- an extra C atom in amorphous Ru70Ta30, in one cell, at the highest saddle of the easiest endless path, with nearby atoms Ru 1.97, Ru 2.05, Ru 2.08, Ta 2.13, Ru 2.15, Ru 2.36 Å away: DFT-r2SCAN (remark: a learned potential made the glass; no mode is imaginary here, as the unstable one also moves the host) vibrational frequency of C in the fixed host (lowest of three modes) 202 cm⁻¹, vibrational frequency of C in the fixed host (middle of three modes) 532 cm⁻¹, vibrational frequency of C in the fixed host (highest of three modes) 682 cm⁻¹